First-principles data

Compound; System; Theory; Remark; Result
bare α-quartz SiO2(0001), closed by siloxane bridges; reaction HfCl4 → HfCl3* + Cl* (dissociative adsorption), 1.44 nm² supercell; transition-state theory on ωB97M-V//r2SCAN+rVV10; "r2SCAN+rVV10 missed its lab check on barriers; a lower path may exist; may be largely strain; the saddle may be that of another motion"; "base-10 logarithm of the per-site rate (s⁻¹, per free site) of barrier crossing from the gas at 1 Torr and 100 °C -47.9; base-10 logarithm of the per-site rate (s⁻¹, per free site) of barrier crossing from the gas at 1 Torr and 200 °C -37.7; base-10 logarithm of the per-site rate (s⁻¹, per free site) of barrier crossing from the gas at 1 Torr and 300 °C -31.0; base-10 logarithm of the per-site rate (s⁻¹, per free site) of barrier crossing from the gas at 1 Torr and 400 °C -26.2; base-10 logarithm of the rate constant (s⁻¹) at 100 °C, with the adsorbed state as the initial state -41.6; base-10 logarithm of the rate constant (s⁻¹) at 200 °C, with the adsorbed state as the initial state -30.3"
bare copper (110) facet; etch step HF(g) → F (on 2 Cu) + H (on 3 Cu) (HF breaking its H-F bond), 1.08 nm² supercell; transition-state theory on r2SCAN+rVV10; not checked against measurements; "log10 of the rate per empty site in s⁻¹ for gas-phase reactant at 1 Torr crossing the barrier at 25 °C 5.1; log10 of the rate per empty site in s⁻¹ for gas-phase reactant at 1 Torr crossing the barrier at 250 °C 4.3; log10 of the rate per empty site in s⁻¹ for gas-phase reactant at 1 Torr crossing the barrier at 600 °C 4.1; base-10 logarithm of the forward rate constant in s⁻¹ at 25 °C, with the adsorbed state as the initial state 8.3; base-10 logarithm of the forward rate constant in s⁻¹ at 250 °C, with the adsorbed state as the initial state 9.9; base-10 logarithm of the forward rate constant in s⁻¹ at 600 °C, with the adsorbed state as the initial state 10.8"
Ge(100)-(2×1), with one H on each dimer atom; reaction Ge-H* + AlMe3 → Ge-AlMe2* + CH4 (ligand exchange on a hydrogen-ended surface), 1.28 nm² cell; transition-state theory on RPBE//r2SCAN+rVV10; not checked against measurements; "base-10 logarithm of the per-site rate (s⁻¹, per free site) of barrier crossing from the gas at 1 Torr and 100 °C -13.7; base-10 logarithm of the per-site rate (s⁻¹, per free site) of barrier crossing from the gas at 1 Torr and 200 °C -10.7; base-10 logarithm of the per-site rate (s⁻¹, per free site) of barrier crossing from the gas at 1 Torr and 300 °C -8.8; base-10 logarithm of the per-site rate (s⁻¹, per free site) of barrier crossing from the gas at 1 Torr and 400 °C -7.3"
stepped H-covered Si(001)-(2×1) with SB steps of the rebonded type; "reaction Si2H6(g) + H* → SiH3* + SiH4(g) (exchange with a surface group; the molecule's Si atom gives one of its own H atoms to the leaving group, and takes the surface's) at a surface Si atom that is rebonded to a step, 4.73 nm² supercell"; transition-state theory on rev-vdW-DF2//r2SCAN+rVV10; not checked against measurements; "base-10 logarithm of the per-site rate (s⁻¹, per free site) of barrier crossing from the gas at 1 Torr and 400 °C -7.9; base-10 logarithm of the per-site rate (s⁻¹, per free site) of barrier crossing from the gas at 1 Torr and 600 °C -5.4; base-10 logarithm of the per-site rate (s⁻¹, per free site) of barrier crossing from the gas at 1 Torr and 800 °C -3.8; base-10 logarithm of the per-site rate (s⁻¹, per free site) of barrier crossing from the gas at 1 Torr and 1000 °C -2.7; base-10 logarithm of the rate constant (s⁻¹) at 400 °C, with the adsorbed state as the initial state 0.0; base-10 logarithm of the rate constant (s⁻¹) at 600 °C, with the adsorbed state as the initial state 2.9"
clean Si(001)-(2×1) with the top three layers replaced by Ge; reaction SiH2Cl2(g) → SiHCl2* + H* (dissociative adsorption) at the two atoms of one dimer (bare Ge and bare Ge), 2.36 nm² supercell; transition-state theory on r2SCAN+rVV10; this method missed its lab check on barriers; "base-10 logarithm of the per-site rate (s⁻¹, per free site) of barrier crossing from the gas at 1 Torr and 400 °C -0.3; base-10 logarithm of the per-site rate (s⁻¹, per free site) of barrier crossing from the gas at 1 Torr and 600 °C 0.1; base-10 logarithm of the per-site rate (s⁻¹, per free site) of barrier crossing from the gas at 1 Torr and 800 °C 0.4; base-10 logarithm of the per-site rate (s⁻¹, per free site) of barrier crossing from the gas at 1 Torr and 1000 °C 0.6; base-10 logarithm of the rate constant (s⁻¹) at 400 °C, with the adsorbed state as the initial state 7.9; base-10 logarithm of the rate constant (s⁻¹) at 600 °C, with the adsorbed state as the initial state 8.8"
otherwise H-terminated 4H-SiC(0001̄) with bilayer steps; reaction SiCl4(g) → SiCl3* + Cl* (dissociative adsorption) at two neighbouring atoms of a step's edge (bare Si and bare Si), 2.62 nm² supercell; transition-state theory on r2SCAN+rVV10; "this method missed its lab check on barriers; a spin crossing wasn't calculated; a structure isn't fully relaxed; its electronic state is in doubt"; "base-10 logarithm of the per-site rate (s⁻¹, per free site) of barrier crossing from the gas at 1 Torr and 1100 °C 1.8; base-10 logarithm of the per-site rate (s⁻¹, per free site) of barrier crossing from the gas at 1 Torr and 1350 °C 2.0; base-10 logarithm of the per-site rate (s⁻¹, per free site) of barrier crossing from the gas at 1 Torr and 1600 °C 2.2"
β-Si₃N₄(0001) with surface group densities of 6.0 nm⁻² for NH₂ and 6.0 nm⁻² for NH; "etch step (*N)2(*NH)SiF + HF(g) → (*N)2SiF2···*NH2 (HF adding across the Si-N back bond (to *NH); biaxially strained by -2%), cell area 1.44 nm²"; transition-state theory on HSE06-D3(BJ)//r2SCAN+rVV10 with a ωB97M-V cluster correction; "r2SCAN+rVV10 missed its lab check on barriers; a lower path may exist"; "log10 reaction rate (s⁻¹ per free site, from gas, 1 Torr, 25 °C) -12.9; log10 reaction rate (s⁻¹ per free site, from gas, 1 Torr, 250 °C) -6.4; log10 reaction rate (s⁻¹ per free site, from gas, 1 Torr, 600 °C) -2.9; log10 of the forward rate constant (s⁻¹) at 25 °C, starting from the adsorbed reactant -10.3; log10 of the forward rate constant (s⁻¹) at 250 °C, starting from the adsorbed reactant -0.8; log10 of the forward rate constant (s⁻¹) at 600 °C, starting from the adsorbed reactant 4.1"
LaF₃ (0001) surface; ligand transfer F* + SiCl(CH3)3 → Cl* + SiF(CH3)3, which hands Cl to a top La atom (originally bonded to 9 F), 1.33 nm² supercell; transition-state theory on rev-vdW-DF2//r2SCAN+rVV10; r2SCAN+rVV10 missed its lab check on barriers; "log10 of the rate per empty site in s⁻¹ for gas-phase reactant at 1 Torr crossing the barrier at 150 °C -5.0; log10 of the rate per empty site in s⁻¹ for gas-phase reactant at 1 Torr crossing the barrier at 250 °C -4.2; log10 of the rate per empty site in s⁻¹ for gas-phase reactant at 1 Torr crossing the barrier at 350 °C -3.6; base-10 logarithm of the forward rate constant in s⁻¹ at 150 °C, with the adsorbed state as the initial state 1.8; base-10 logarithm of the forward rate constant in s⁻¹ at 250 °C, with the adsorbed state as the initial state 3.6; base-10 logarithm of the forward rate constant in s⁻¹ at 350 °C, with the adsorbed state as the initial state 4.8"